OFR2 run on NbSi4C5 (P3m1, no. 156) finished: formation energy = -0.11 eV per atom
vdW-DF-C09 run on BaMnAs (P4/nmm, no. 129) finished: formation energy = -0.54 eV per atom
DFT-PBEsol run on BaCuSn3 (I4mm, no. 107) finished: formation energy = -0.46 eV per atom
DFT-r2SCAN run on ZrPtPdIn (F-43m, no. 216) finished: formation energy = -0.87 eV per atom
DFT (LDA) run on Zr6AlN (R-3) finished: formation energy = -0.65 eV per atom
DFT-PBEsol run on SnGeSSe (R3m) (remark: doubtful: it relaxed to a cell whose proportions differ from the given one's by over 8%) finished: formation energy = -0.35 eV per atom
AM05 run on BeCdSn2Sb4 (I-42m, no. 121) (remark: doubtful: it includes the strain energy of another functional's geometry) finished: formation energy = 0.02 eV per atom
DFT-r2SCAN run on Sn8Si7C (R3m, no. 160) finished: formation energy = 0.32 eV per atom
DFT-PBEsol run on BaAgInGa2 (Imm2, no. 44) finished: formation energy = -0.40 eV per atom
DFT-r2SCAN run on Mg4InGaP2N8 (Pm, no. 6) finished: formation energy = -0.91 eV per atom
AM05 run on TiTaNb (I4mm) finished: formation energy = 0.05 eV per atom
PET-OMAD-S (machine-learned potential) run on Ba2PCl (R-3m, no. 166) finished: formation energy = -1.67 eV per atom
DFT-HSE06 run on SrCaRh2Zn (Imm2, no. 44) finished: formation energy = -0.46 eV per atom
BEEF-vdW run on MgPbCdSnTe4 (P2/m) finished: formation energy = -0.43 eV per atom
DFT-HSE06 run on Mg4Co3PtSb4 (P-43m) finished: formation energy = -0.20 eV per atom
DFT-HSE06 run on LaNi2B2C (I4/mmm) finished: formation energy = -0.45 eV per atom